DFT results

Q: What does r2SCAN+rVV10 give for Fm-3m ThO2(110) on Fm-3m CaF2(110), fit 2?
A: The work of separation is 2.19 J/m², the shortest distance across is 2.38 Å and the interface dipole is -0.327 eV.

Task: estimate the r2SCAN+rVV10 with HSE06 band edges result for a bilayer with CdBr2 on top of Mo0.75W0.25Te2.
Answer: electron barrier from the lower sheet into the upper 0.132 eV

Task: estimate the r2SCAN+rVV10 with HSE06 band edges result for a bilayer with LaOBr on top of WSeTe (remark: this method failed a lab check: barrier for holes).
Answer: hole barrier from the lower sheet into the upper 3.28 eV

Task: estimate the r²SCAN result for rock-salt SrO (Fm-3m).
Answer: work of adhesion to Ag(111) by r2SCAN 0.40 J/m², energy of the interface with Ag(111) by r2SCAN 1.13 J/m² and wetting ratio with Ag(111) by r2SCAN 0.22

Task: estimate the r2SCAN+rVV10 with HSE06 band edges result for R3m InSe(0001) deposited on R-3m NaLuS2(0001).
Answer: valence offset (film less substrate) -1.26 eV and conduction offset (film less substrate) -3.38 eV

Task: estimate the HSE06 with r2SCAN's spin-orbit shift result for a bilayer with MoS2 on top of PtSTe.
Answer: calculated lower sheet's gap 1.23 eV and calculated upper sheet's gap 2.07 eV

Q: What does r2SCAN+rVV10 with HSE06 band edges give for I-42d AgInSe2(101) deposited on P3121 BaZnO2(10-10)?
A: The valence offset (film less substrate) is 0.762 eV and the conduction offset (film less substrate) is -2.34 eV.

Task: estimate the r2SCAN+rVV10 result for Pnma Ca2Si(100) on P42/mnm MgTa2O6(100).
Answer: work of separation 1.06 J/m², shortest distance across 2.27 Å and interface dipole -2.18 eV

Task: estimate the r²SCAN result for Zr2Mn3Ni (R-3m).
Answer: largest atomic moment 3.23 μB, magnetisation 0.90 T, size of the spin polarisation at Fermi level 14 % and lead of parallel spins over the best other order 38 meV per magnetic atom

Task: estimate the r2SCAN+rVV10 result for a bilayer with MgI2 on top of ZrNCl.
Answer: binding energy 10.2 meV/Å², spacing 3.53 Å and interface dipole 0.0314 eV

Q: What does r2SCAN+rVV10 with HSE06 band edges give for a P63/mmc Zr3Al3C5(0001) contact to P4/nmm SrHCl(001), fit 2 (remark: this method failed a lab check: a barrier's change between two metals on one substrate)?
A: The electron barrier is 0.925 eV and the hole barrier is 4.12 eV.

Q: What does r2SCAN with HSE06 band edges give for Pt on amorphous HfSiO4 (remark: a learned potential made the glass; doubtful)?
A: The hole barrier is 3.46 eV.